Calculated properties

We ran r2SCAN+U on monoclinic VTi2Sr3O9 (C2/m) and found that its distance to the next valence band of its spin is 0.94 eV. We ran r2SCAN+U+rVV10 on cubic VTl6Br8 (Fm-3m) and found that its distance to the next valence band of its spin is 0.08 eV. When monoclinic Fe2AgBr8 (C2/m) is calculated with r2SCAN+U+rVV10, the distance to the next valence band of its spin is 0.04 eV. When monoclinic PuTl4Cl7 (C2/m) is calculated with r2SCAN+rVV10, the distance to the next valence band of its spin is 0.19 eV. We ran r2SCAN+rVV10 on monoclinic CeKGeS4 (P2_1) and found that its distance to the next valence band of its spin is 0.00 eV and its distance to the valence top of the other spin is 1.42 eV. When monoclinic PuAg2Rb3Cl9 (C2/m) is calculated with r2SCAN+rVV10, the distance to the next valence band of its spin is 0.00 eV. We ran r2SCAN+U on trigonal MnLaSbO6 (P312) and found that its distance to the next valence band of its spin is 0.03 eV. We ran DFT (r2SCAN) on orthorhombic CuLaO3 (Pnma) and found that its distance to the next valence band of its spin is 0.00 eV. We ran r2SCAN+U on triclinic Co2AgF6 (P-1) and found that its distance to the next valence band of its spin is 0.00 eV. When monoclinic SnMn3O8 (P2) is calculated with r2SCAN+U, the distance to the next valence band of its spin is 0.05 eV. When MgRuCl6 (P-31m) is calculated with r2SCAN+rVV10, the distance to the next valence band of its spin is 0.52 eV. We ran DFT (r2SCAN) on Ba3CuSb2O9 (C2/m) and found that its distance to the next valence band of its spin is 0.45 eV.